Computed values

According to BEEF-vdW, a neutral C-on-N antisite (site 2 of 2) in Zr8Ge2C3N3 in P-3m1 (48-atom cell) has a density of states within about 0.4 eV of the Fermi level of 0.294 states/eV per atom.
According to r2SCAN+rVV10, the neutral H interstitial in RuWHfC in #187 (32-atom supercell) has a density of states within about 0.4 eV of the Fermi level of 0.469 states/eV per atom.
At the HSE level, WYC2 in #62 shows a density of states within about 0.4 eV of the Fermi level of 0.252 states/eV per atom.
At the HISS level, Au7Al3 in P63mc shows a density of states within about 0.4 eV of the Fermi level of 0.227 states/eV per atom.
According to GGA-PBEsol, Ta2CrFeRu2 in C2/m has a density of states within about 0.4 eV of the Fermi level of 1.081 states/eV per atom, a spin polarisation near the Fermi level of -7.22 % and a largest spin moment on one atom of 1.292 μB.
At the r2SCAN+SOC level, Hg substituting for Al in ZrAuAl2 in P4/mmm (1 in 16) shows a density of states within about 0.4 eV of the Fermi level of 0.384 states/eV per atom.
According to HSE, Ti at the Cr position (site 2 of 2) in trichromium dicarbide in #63 (1-in-18 replacement) (remark: doubtful: the cell isn't fully relaxed) has a density of states within about 0.4 eV of the Fermi level of 0.444 states/eV per atom.
At the LDA level, NaTmS2 in R-3m shows a density of states within about 0.4 eV of the Fermi level of 2.283 states/eV per atom, a spin polarisation near the Fermi level of -88.48 % and a largest spin moment on one atom of 1.629 μB.
According to HISS, Ca4IrCu in C2/c has a density of states within about 0.4 eV of the Fermi level of 0.418 states/eV per atom.
According to optPBE-vdW, Zn at the Ga position (10-fold site) in Ga5Mo in #15 (1-in-30 replacement) has a density of states within about 0.4 eV of the Fermi level of 0.263 states/eV per atom.
At the TM level, Li at the Co position in CoTiSi in #189 (1-in-9 replacement) shows a density of states within about 0.4 eV of the Fermi level of 0.671 states/eV per atom.
According to HSE, Si at the C position (next to 4 Hf and 2 Nb) in NbHf3C4 in #65 (1-in-16 replacement) has a density of states within about 0.4 eV of the Fermi level of 0.186 states/eV per atom.
According to HSE, the neutral O interstitial in Pd4Hf3Ge2Si2 in #12 (33-atom supercell) has a density of states within about 0.4 eV of the Fermi level of 0.239 states/eV per atom.
At the GGA-PBEsol level, Cl at the C position in AlZr3C2 MAX phase (1-in-12 replacement) shows a density of states within about 0.4 eV of the Fermi level of 0.347 states/eV per atom.
At the OFR2 level, a neutral Ge antisite on the As site (8-fold site) in Hf2GeAs3 in #115 (24-atom supercell) shows a density of states within about 0.4 eV of the Fermi level of 0.309 states/eV per atom.
At the r²SCAN level, Ni at the Ag position in AgPt2Mg4 in #166 (1-in-4 replacement) shows a density of states within about 0.4 eV of the Fermi level of 0.343 states/eV per atom.
According to HSE, B at the C position in a sheet of Sc4C2F3 (1-in-8 replacement) has a density of states within about 0.4 eV of the Fermi level of 0.233 states/eV per atom.
At the GGA-PBEsol level, Ga at the Ge position (site 3 of 4) in SnGe2Si4 in #1 (1-in-8 replacement) shows a density of states within about 0.4 eV of the Fermi level of 0.093 states/eV per atom.
According to vdW-DF-cx, CdAlIn6Mg8 in #139 has a density of states within about 0.4 eV of the Fermi level of 0.375 states/eV per atom.
At the r2SCAN-L level, AlTiBr6 in #148 shows a density of states within about 0.4 eV of the Fermi level of 0.348 states/eV per atom, a spin polarisation near the Fermi level of 99.79 % and a largest spin moment on one atom of 0.892 μB.
At the r²SCAN level, a neutral Ti vacancy in ordered Hf0.5Ti1.5C in #164 (36-atom supercell) shows a density of states within about 0.4 eV of the Fermi level of 0.719 states/eV per atom.
According to LDA, TiWZr2Te8 in #12 has a density of states within about 0.4 eV of the Fermi level of 0.599 states/eV per atom.
At the r2SCAN+D3(BJ)-ATM level, the neutral H interstitial in Zr3Hf2Sb3 in #193 (32-atom supercell) shows a density of states within about 0.4 eV of the Fermi level of 0.695 states/eV per atom.
According to r²SCAN, the neutral C interstitial in Al4Ag5 in #139 (27-atom supercell) has a density of states within about 0.4 eV of the Fermi level of 0.308 states/eV per atom.
At the r²SCAN level, Ni5Co2Mn2 in #12 shows a density of states within about 0.4 eV of the Fermi level of 0.758 states/eV per atom, a spin polarisation near the Fermi level of -61.72 % and a largest spin moment on one atom of 3.621 μB.
At the HISS level, I at the Te position (site 4 of 4) in Mo2WNbTe8 in #187 (1-in-32 replacement) (remark: doubtful: the cells may differ in a second way, such as a distortion that only some of them made, so their differences needn't come from the stated change) shows a density of states within about 0.4 eV of the Fermi level of 0.214 states/eV per atom.
According to GGA-PBEsol, Hg substituting for Au in PdAu2In in P4/mmm (1 in 16) has a density of states within about 0.4 eV of the Fermi level of 0.409 states/eV per atom.
At the rVV10 level, a neutral Se vacancy (site 1 of 7) in Pt2V2SSe7 in #6 (24-atom supercell) shows a density of states within about 0.4 eV of the Fermi level of 0.481 states/eV per atom, a spin polarisation near the Fermi level of 36.89 %, a net spin moment of the cell of 2.045 μB and a largest spin moment on one atom of 0.945 μB.
At the GGA-PBEsol level, Ta at the Y position in ThSi2-type yttrium disilicide in #141 (doped with 5.56% tantalum) shows a density of states within about 0.4 eV of the Fermi level of 0.439 states/eV per atom.
At the HSE level, Sn7ZrPt8 in #25 (middle dopant pair) shows a density of states within about 0.4 eV of the Fermi level of 0.306 states/eV per atom.
At the GGA-PBEsol level, a neutral Zn interstitial in Ba2Zn6Sn3 in P31m (33-atom cell) shows a density of states within about 0.4 eV of the Fermi level of 0.252 states/eV per atom.
According to HSE, a neutral Te vacancy (4-fold site) in AuNiTe4 in #10 (24-atom supercell) has a density of states within about 0.4 eV of the Fermi level of 0.358 states/eV per atom.